Task: estimate the DFT-PBEsol result for Sr3HfMn2O9 (P-3m1) (remark: doubtful).
Answer: CBM effective mass 0.58 m0

Task: estimate the DFT-r2SCAN result for Mg6S2SeTe3 (P31m, #157) (+1% biaxial strain parallel to (0001)).
Answer: CBM effective mass 0.25 m0

Task: estimate the HSE12s result for Nb2Ir2GaBi (I-42d) (on the lattice of Nb2Co2GaBi).
Answer: CBM effective mass 0.23 m0

Q: What does DFT (LDA) give for BaIO6Rh (P312, #149) (under 5 GPa pressure)?
A: The CBM effective mass is 1.15 m0.

Q: What does DFT-HSE06 give for AuF6Ta (P42/mcm, #132)?
A: The CBM effective mass is 0.77 m0.

Task: estimate the DFT (LDA) result for HgNa2S3SeSi (Cm, #8).
Answer: CBM effective mass 0.21 m0

Q: What does BLYP give for F6GeSr (R-3, #148)?
A: The CBM effective mass is 0.67 m0.

Task: estimate the HSE06+D3(BJ) result for C20H16Cl4Cu4As4 (P-1, #2).
Answer: CBM effective mass 3.70 m0

Q: What does r2SCAN+SOC give for La3NbO7 (Pnma, #62) (-1.2% biaxial strain parallel to (100)) (remark: doubtful)?
A: The CBM effective mass is 1.63 m0.

Q: What does DFT-HSE06 give for At2Cl2Cs2Sn (I4/mmm, #139)?
A: The CBM effective mass is 0.30 m0.

Task: estimate the DFT-r2SCAN result for CdGeLi2Se2Te2 (Fmm2, #42).
Answer: CBM effective mass 0.27 m0

Task: estimate the r2SCAN+rVV10 result for MgHgS2 (P21/m).
Answer: CBM effective mass 0.23 m0

Task: estimate the WC result for SiC2N4 (Pn-3m) (+1% biaxial strain in the (001) plane) (remark: doubtful).
Answer: CBM effective mass 0.83 m0

Q: What does mBJ give for BaO7Sn2Zr (C2, #5)?
A: The CBM effective mass is 0.63 m0.

Q: What does DFT-r2SCAN give for As3Be4Na (P4/mmm, #123)?
A: The CBM effective mass is 0.41 m0.

Task: estimate the DFT-PBEsol result for STe2Zn3 (P1, #1).
Answer: CBM effective mass 0.09 m0

Task: estimate the mBJ result for AgFO2Se (P21/m, #11) (remark: doubtful).
Answer: CBM effective mass 0.94 m0

Q: What does mTASK give for CdHgS2 (Pna21, #33)?
A: The CBM effective mass is 0.16 m0.

Q: What does DFT-HSE06 give for Hg2Mg5S7 (I-4m2, #119)?
A: The CBM effective mass is 0.31 m0.

Q: What does DFT-PBEsol give for TlGaF6 (R-3) (-1.5% biaxial strain in the (0001) plane)?
A: The CBM effective mass is 0.54 m0.

Task: estimate the DFT-PBEsol result for BaMgAsH (P4/nmm).
Answer: CBM effective mass 0.58 m0

Task: estimate the r2SCAN+rVV10 result for Fr2H4Pt (I4/mmm, #139).
Answer: CBM effective mass 0.47 m0

Q: What does HSE12 give for monoclinic Cu2S3Si?
A: The CBM effective mass is 0.29 m0.

Task: estimate the DFT-r2SCAN result for AlCl6Cs2Tl (Fm-3m, #225).
Answer: CBM effective mass 0.46 m0

Task: estimate the rVV10 result for C22H32S4 (P-1, #2).
Answer: CBM effective mass 2.61 m0

Task: estimate the DFT-r2SCAN result for Ba4S8SbY (Cmmm, #65) (remark: doubtful).
Answer: CBM effective mass 0.43 m0

Q: What does rev-vdW-DF2 give for GaS (R-3m, #166) (under 2 GPa pressure) (remark: doubtful)?
A: The CBM effective mass is 0.33 m0.

Task: estimate the vdW-DF2 result for CsK3Cl8F4 (I4/mmm).
Answer: CBM effective mass 0.61 m0

Q: What does rVV10 give for C4H20Cl6Ir2O6 (P-1) (at 4 GPa) (remark: doubtful)?
A: The CBM effective mass is 2.44 m0.

Task: estimate the MN12-SX result for Cd2CsLi2RbTe4 (C222, #21).
Answer: CBM effective mass 0.20 m0

Q: What does GLLB-SC give for C2HgN2Se2 (C2/m, #12) (under 1 GPa pressure)?
A: The CBM effective mass is 0.73 m0.

Task: estimate the DFT-r2SCAN result for Al3As2CuS2 (P-4m2, #115) (remark: doubtful).
Answer: CBM effective mass 0.33 m0